Simulation summary

When Pd5GeP [P4/mmm] (on the lattice of Pd5SnP) is calculated with PET-OMAD-S (machine-learned potential), the shear modulus (Hill average) is 43.30 GPa, the Young's modulus (Hill average) is 117.8 GPa, the elastic constant C11 is 191.9 GPa, the elastic constant C12 is 134.5 GPa, the elastic constant C13 is 103.2 GPa and the elastic constant C33 is 195.1 GPa.
We ran rVV10 on triclinic C44H34N2Se6 [P-1] and found that its shear modulus (Hill average) is 5.57 GPa, its Young's modulus (Hill average) is 14.63 GPa and its Poisson's ratio (Hill average) is 0.312.
We ran r2SCAN on tetragonal BeNa2GeO4 [I-4] (using the BeAg2GeO4 cell parameters) and found that its shear modulus (Hill average) is 45.72 GPa, its Young's modulus (Hill average) is 114.8 GPa, its elastic constant C11 is 155.9 GPa, its elastic constant C12 is 39.45 GPa and its elastic constant C13 is 60.68 GPa.
When rhombohedral SbNi2GaO6 [R3] is calculated with PBEsol, the shear modulus (Hill average) is 82.15 GPa, the Young's modulus (Hill average) is 216.3 GPa, the elastic constant C11 is 318.9 GPa, the elastic constant C12 is 153.3 GPa and the elastic constant C13 is 140.4 GPa.
We ran SevenNet-0 (machine-learned potential) on Hf2SnGeO8 [Pmmn] and found that its shear modulus (Hill average) is 89.59 GPa, its Young's modulus (Hill average) is 231.5 GPa, its highest zone-centre vibration of the computed cell is 778.5 cm⁻¹, its energy relative to the Immm order is 25.14 meV/atom, its Poisson's ratio (Hill average) is 0.292 and its longitudinal speed of sound in a polycrystal is 6.247 km/s.
We ran MACE-MPA-0 (machine-learned potential) on hexagonal Fe4InGaN2 [P-6m2] and found that its shear modulus (Hill average) is 56.90 GPa, its Young's modulus (Hill average) is 144.6 GPa, its elastic constant C11 is 182.7 GPa, its elastic constant C12 is 88.39 GPa, its elastic constant C13 is 56.31 GPa and its elastic constant C33 is 179.7 GPa.
We ran PET-OMat-S (machine-learned potential) on tetragonal MnAgIn2Te4 [I-42m] and found that its shear modulus (Hill average) is 8.99 GPa, its Young's modulus (Hill average) is 24.64 GPa, its elastic constant C11 is 41.02 GPa, its elastic constant C12 is 26.50 GPa, its elastic constant C13 is 27.80 GPa and its elastic constant C33 is 38.40 GPa.
We ran SevenNet-l3i5 (machine-learned potential) on cubic TaCoSi [F-43m] and found that its shear modulus (Hill average) is 32.03 GPa, its Young's modulus (Hill average) is 90.51 GPa, its elastic constant C11 is 226.9 GPa, its elastic constant C12 is 146.5 GPa, its elastic constant C44 is 27.50 GPa and its Poisson's ratio (Hill average) is 0.413.
When tetragonal Zr2CoPtCu2In2 [P-4m2] (using the Zr2CoPtCu2Al2 cell parameters) is calculated with MACE-MPA-0 (machine-learned potential), the shear modulus (Hill average) is 58.62 GPa, the Young's modulus (Hill average) is 162.4 GPa, the elastic constant C11 is 344.9 GPa, the elastic constant C12 is 135.1 GPa, the elastic constant C13 is 225.1 GPa and the elastic constant C33 is 265.8 GPa.
We ran MACE-MPA-0 (machine-learned potential) on trigonal Ba3Au2Zn2P4 [P-3m1] and found that its shear modulus (Hill average) is 31.02 GPa, its Young's modulus (Hill average) is 79.43 GPa, its elastic constant C11 is 107.2 GPa, its elastic constant C12 is 38.25 GPa, its elastic constant C13 is 39.93 GPa and its elastic constant C33 is 92.68 GPa.
We ran PET-OMat-S (machine-learned potential) on Sr3As2 [P-3m1] (remark: doubtful: it relaxed to a cell whose proportions differ from the given one's by over 8%) and found that its shear modulus (Hill average) is 12.99 GPa, its Young's modulus (Hill average) is 33.64 GPa, its elastic constant C11 is 59.13 GPa, its elastic constant C12 is 26.81 GPa, its elastic constant C13 is 26.32 GPa and its elastic constant C33 is 22.46 GPa.
When tetragonal Pb4HgTe5 [I4/mmm] is calculated with PET-MAD-S 1.6 (machine-learned potential), the shear modulus (Hill average) is 19.02 GPa, the Young's modulus (Hill average) is 48.92 GPa, the elastic constant C11 is 67.02 GPa, the elastic constant C12 is 41.19 GPa, the elastic constant C13 is 14.05 GPa and the elastic constant C33 is 72.66 GPa.
We ran PBEsol on Li3AgLu4Se8 [P-3m1] and found that its shear modulus (Hill average) is 29.19 GPa, its Young's modulus (Hill average) is 73.66 GPa, its elastic constant C11 is 106.2 GPa, its elastic constant C12 is 35.74 GPa and its elastic constant C13 is 22.68 GPa.
We ran MACE-MPA-0 (machine-learned potential) on Mn3Pt4In [I4/mmm] (remark: not the ground state) and found that its shear modulus (Hill average) is 50.83 GPa, its Young's modulus (Hill average) is 138.8 GPa, its elastic constant C11 is 246.1 GPa, its elastic constant C12 is 107.2 GPa, its elastic constant C13 is 163.3 GPa and its elastic constant C33 is 192.0 GPa.
We ran rev-vdW-DF2 on tetragonal Ag2MoTe4 [I-42m] and found that its shear modulus (Hill average) is 13.18 GPa, its Young's modulus (Hill average) is 33.23 GPa, its elastic constant C11 is 54.26 GPa, its elastic constant C12 is 10.76 GPa and its elastic constant C13 is 13.86 GPa.
We ran LDA on rhombohedral tin diselenide [R-3m] (using the ZrSe2 cell parameters) and found that its shear modulus (Hill average) is 18.42 GPa, its Young's modulus (Hill average) is 47.41 GPa, its elastic constant C11 is 119.3 GPa, its elastic constant C12 is 40.06 GPa and its elastic constant C13 is 19.55 GPa.
We ran PET-MAD-S 1.6 (machine-learned potential) on orthorhombic Cs2Li2HfS4 [C222] and found that its shear modulus (Hill average) is 12.44 GPa, its Young's modulus (Hill average) is 30.96 GPa, its Poisson's ratio (Hill average) is 0.244, its longitudinal speed of sound in a polycrystal is 3.120 km/s, its transverse speed of sound in a polycrystal is 1.815 km/s and its elastic Debye temperature is 195.9 K.
When CoCu3Al4 [P4/mmm] is calculated with MACE-MPA-0 (machine-learned potential), the shear modulus (Hill average) is 45.75 GPa, the Young's modulus (Hill average) is 123.4 GPa, the elastic constant C11 is 178.9 GPa, the elastic constant C12 is 122.3 GPa, the elastic constant C13 is 123.7 GPa and the elastic constant C33 is 140.6 GPa.
We ran PET-OMat-S (machine-learned potential) on trigonal HfMoSiC3 [P3m1] and found that its shear modulus (Hill average) is 55.14 GPa, its Young's modulus (Hill average) is 149.9 GPa, its elastic constant C11 is 276.5 GPa, its elastic constant C12 is 164.9 GPa, its elastic constant C13 is 126.1 GPa and its elastic constant C33 is 233.7 GPa.
When monoclinic TaW2Mo8 [C2/m] is calculated with SevenNet-l3i5 (machine-learned potential), the shear modulus (Hill average) is 54.22 GPa, the Young's modulus (Hill average) is 152.5 GPa, the Poisson's ratio (Hill average) is 0.406, the longitudinal speed of sound in a polycrystal is 5.284 km/s, the transverse speed of sound in a polycrystal is 2.098 km/s and the elastic Debye temperature is 280.1 K.
We ran PBEsol on tetragonal WPt5 [P4/mmm] and found that its shear modulus (Hill average) is 95.47 GPa, its Young's modulus (Hill average) is 258.4 GPa, its elastic constant C11 is 476.6 GPa, its elastic constant C12 is 156.6 GPa, its elastic constant C13 is 240.9 GPa and its elastic constant C33 is 406.7 GPa.
When RbLiHgSe2 [I-4m2] is calculated with PBEsol, the shear modulus (Hill average) is 12.81 GPa, the Young's modulus (Hill average) is 32.77 GPa, the elastic constant C11 is 57.02 GPa, the elastic constant C12 is 9.21 GPa and the elastic constant C13 is 14.02 GPa.
We ran PET-OMat-S (machine-learned potential) on orthorhombic VPdPt [Fddd] and found that its shear modulus (Hill average) is 89.28 GPa, its Young's modulus (Hill average) is 234.2 GPa, its highest zone-centre vibration of the computed cell is 231.9 cm⁻¹, its energy relative to the Pmmm order is -8.645 meV/atom, its Poisson's ratio (Hill average) is 0.312 and its longitudinal speed of sound in a polycrystal is 4.936 km/s.
When cubic HfFeIr6 [Fm-3m] is calculated with SevenNet-0 (machine-learned potential) (remark: not the ground state), the shear modulus (Hill average) is 77.82 GPa, the Young's modulus (Hill average) is 215.3 GPa, the elastic constant C11 is 376.8 GPa, the elastic constant C12 is 271.9 GPa, the elastic constant C44 is 101.4 GPa and the Poisson's ratio (Hill average) is 0.383.